Q: What does HSE06-D3(BJ)//r²SCAN+rVV10 with a CCSD(T) cluster correction give for the etch step (*O)SiF3 + HF(g) → *OH + SiF4(g) (HF breaking the last Si-O back bond) on hydroxylated α-cristobalite SiO2(101) (4.9 OH/nm², single silanols) (1.63 nm² slab model) (remark: r2SCAN+rVV10 missed its lab check on barriers)?
A: The reaction barrier measured from the adsorbed initial state is 1.39 eV, the transition-state energy minus the sum of the isolated reactant energies is 0.84 eV and the E(TS) − E(adsorbed products) is 1.12 eV.